Q: What does HSE06 give for Cs5HBr4 (space group I4/mmm)?
A: The computed band gap is 3.8 eV.

Q: What does r2SCAN give for TiPd₆Au₂ (space group Fmmm, #69)?
A: The computed band gap is 0.0 eV.

Task: estimate the HSE06 result for Cs3WCl2F6 (space group C2/m).
Answer: computed band gap 2.2 eV

Task: estimate the HSE06 result for Rb₃Ag(PO₄)₂ (space group P-1, #2).
Answer: computed band gap 2.1 eV

Q: What does HSE06 give for K2BaZn2O4 (space group C2/m)?
A: The computed band gap is 3.4 eV.

Q: What does r2SCAN give for Sc₄Sb₃Se (space group Cmmm, #65)?
A: The computed band gap is 0.0 eV.

Q: What does r2SCAN give for CaIrZn₄ (space group Pmma, #51)?
A: The computed band gap is 0.0 eV.

Task: estimate the r²SCAN+rVV10 result for Ba₄AuI₂Br (space group P2/m, #10).
Answer: computed band gap 0.0 eV

Q: What does HSE06 give for Ag₃MnCr₂Se₆ (space group C2/m, #12)?
A: The computed band gap is 0.0 eV.

Task: estimate the r2SCAN result for Li₂LaInO₄ (space group I-42m, #121).
Answer: computed band gap 3.7 eV

Q: What does r²SCAN+rVV10 give for C₈H₁₁BO₄ (space group P-1, #2)?
A: The computed band gap is 3.7 eV.

Task: estimate the HSE06 result for bismuth metasilicate (Bi₂SiO₅) (space group Cmc2₁, #36).
Answer: computed band gap 4.0 eV